Calculated properties

- hexagonal Ti2AlC(0001)/zinc-blende ZnTe(110) interface: r2SCAN+rVV10 (remark: this method failed a lab check: work of separation) work of separation 2.37 J/m²
- tetragonal InGaAs2(100) [zincblende (110)]/tetragonal CuGaTe2(110): r2SCAN+rVV10 (remark: not checked against measurements) valence offset (film less substrate) -0.40 eV, conduction offset (film less substrate) -0.78 eV
- Fm-3m YSb(100) on Pnma GeSe(100): r2SCAN+rVV10 (remark: this method failed a lab check: work of separation) work of separation 0.67 J/m²
- L12 NbRh3(111)/rhombohedral MgB9N(0001) interface: r2SCAN+rVV10 shortest distance across 2.20 Å, interface dipole 0.71 eV
- Zn-for-Ga substitution at the Pt/GaAs interface, Pt(001) on GaAs(001), 1.56×10¹⁴ per cm²: HSE06 (remark: an idealized interface; the same calculation in r2SCAN failed its lab check on Si and Ge) energy relative to the main interface site (in place of Ga, in the interior of GaAs) 0.62 eV, energy relative to the main interface site (in place of Ga, in the third atomic layer of GaAs) 0.00 eV
- tetragonal ZrH2(101)/cubic FeS2(100) interface: r2SCAN+rVV10 (remark: this method failed a lab check: work of separation) work of separation 1.60 J/m²
- Pnma ScAlO3(100) on F-43m InP(110): r2SCAN+rVV10 with HSE06 band edges valence offset (film less substrate) -3.25 eV, conduction offset (film less substrate) 1.90 eV
- Cl interstitial at the NiSi0.5Ge0.5(10-1)/Si0.5Ge0.5(111) interface, 1.88×10¹⁴ per cm²: r2SCAN (remark: the Fermi level reaches a band edge; an idealized interface; this method failed its lab check) shift of the electron barrier (doped less clean) 0.24 eV
- Ta–AlGaSb2(001) interface: r2SCAN interface energy 0.82 J/m²
- monoclinic NdSe2(100)/zinc-blende BeTe(110) interface: r2SCAN+rVV10 work of separation 0.55 J/m², shortest distance across 2.30 Å, interface dipole -0.32 eV
- Ba–Ga2AsP(001) interface: r2SCAN with HSE06 band edges (remark: this method failed a lab check: a barrier's change between two contacts on one III–V crystal; this method failed a lab check: a barrier's change between two nitrides or other such compounds on Si or Ge) electron barrier 1.11 eV, hole barrier 0.70 eV
- fcc Au(111)/antiperovskite Sr3BiN(110) interface: r2SCAN+rVV10 (remark: this method failed a lab check: work of separation) work of separation 1.25 J/m²
- cubic PtSn2(111)/hexagonal Li3As(0001) interface: r2SCAN+rVV10 shortest distance across 2.63 Å, interface dipole 2.49 eV
- amorphous BO0.6N0.6 on top of 4H-SiC: r2SCAN with hybrid band edges (remark: a learned potential made the glass; this method failed a lab check: barrier for electrons) electron barrier 3.104 eV
- a-SiO2/largely crystalline HfO2 stack with a dipole layer of 50% Ce/50% W oxide: r2SCAN (remark: a learned potential made the glass) threshold shift -0.465 V, added thickness 3.689 Å, energy per cation from its crystalline oxide 0.353 eV
- junction between Zn0.8125Cd0.1875Se and Ge, strained to Ge (110): HSE06 + SOC hole barrier from the first layer into the second -1.432 eV, calculated first layer's gap 2.072 eV, calculated second layer's gap 0.716 eV
- SiC(111)A (F-43m)/cubic GaN(111)B, lattice match 4: HSE06 (remark: not checked against measurements) valence offset (film less substrate) 1.29 eV, conduction offset (film less substrate) 0.48 eV [observed: the interface of GaN with SiC: valence band offset 0.48 eV (in size, (0001) face, type II, capacitance-voltage); the interface of SiC with GaN: conduction band offset 0.62 eV (in size, on 6H-SiC, type-II)]
- cubic K2O(111)/corundum-type Mg4Nb2O9(0001) interface: r2SCAN+rVV10 work of separation 1.30 J/m², shortest distance across 1.89 Å, interface dipole -1.60 eV
- Pt3Sn–CdSe(0001) interface: r2SCAN with HSE06 band edges (remark: this method failed its lab check) electron barrier 0.37 eV, hole barrier 1.05 eV
- Re(0001) on MgWO4(010) (wolframite structure): r2SCAN+rVV10 spacing 2.17 Å
- cubic ThN(111)/rhombohedral YOF(0001) interface: r2SCAN+rVV10 shortest distance across 2.43 Å, interface dipole -0.39 eV
- Fd-3m LuRh2(111) on P6/mmm ZrB2(10-11): r2SCAN+rVV10 work of separation 4.23 J/m², shortest distance across 2.12 Å, contact potential 1.10 eV
- Ge/Si0.375Ge0.625 on Si0.375Ge0.625(001): HSE06 + SOC electron barrier from the first layer into the second -0.145 eV, hole barrier from the first layer into the second 0.388 eV, calculated first layer's gap 0.695 eV, calculated second layer's gap 0.938 eV
- Sc2Sb–SiGe(100) interface: r2SCAN with HSE06 band edges (remark: this method failed its lab check) electron barrier 0.38 eV, hole barrier 0.65 eV